compound & space group & case & theory & remark & result \\
\hline
antiparallel CdI2-type CaCl2 bilayer, sliding path from AbC AcB stacking to AbC BaC stacking & - & registry given bottom first, anions in caps & optB86b-vdW & not checked against measurements & a (constrained to the monolayer lattice constant aML) 4.066 Å; Δ(V_vac,top − V_vac,bottom) 137.3 mV; reversible 2D polarisation P⊥ (half the absolute change in perpendicular dipole moment per unit area) 0.608 pC/m; maximum shear stress along the interlayer sliding path 257 MPa; 2D elastic stiffness constant C11 of the monolayer 26.5 N/m; 2D elastic stiffness constant C12 of the monolayer 4.9 N/m \\
near-interface O_i at the GaN(1-100)/SiO2 interface & - & 0.7 Å into the amorphous SiO2 from interface 1, bonded to 2 Ga + 1 Si at charge +2, bonded to 1 Ga + 1 Si at charge -2, Fermi level at the VBM of GaN, against O2 molecules & HSE06 hybrid DFT & one site in one model; not checked against measurements & defect formation energy in charge state 0 0.21 eV; defect formation energy in charge state -1 3.32 eV; defect formation energy in charge state -2 6.37 eV \\
amorphous Al2O3/amorphous In3GaZn2O8 heterostructure & - & O atom (bonded to 1 Zn at 1.95 Å and 3 In at 2.17 to 2.24 Å; 2.7 Å from the defect's centre; 5.6 Å into the amorphous In3GaZn2O8 from the interface) at an O vacancy with added N (charge -1; 6.8 Å into the amorphous In3GaZn2O8 from the interface) in a stack & r2SCAN ΔSCF on HSE06 geometries & atoms' shifts narrowly missed their lab check; one small model of the interface; includes a wider rearrangement of the stack & O 1s core-level shift (CLS) referenced to the same atom in the defect-free cell -0.43 eV \\
Si & Fd-3m & Zr on Si's site at the 90° Shockley partial, Burgers vector 1/6⟨112⟩, line along ⟨110⟩, glide plane (111), core structure: glide set, with the single-period reconstruction, one defect per 15.4 Å of line & r2SCAN meta-GGA & - & nearest-neighbor distance of Zr at the dislocation core, charge state 0 2.59 Å; Löwdin charge on Zr at the dislocation core in charge state 0 0.50 e; core-centre distance of the minimum-energy site, charge 0 0.9 Å; excess Voronoi cell volume in the defect-free core at its preferred segregation site (charge state 0) -1.2 % \\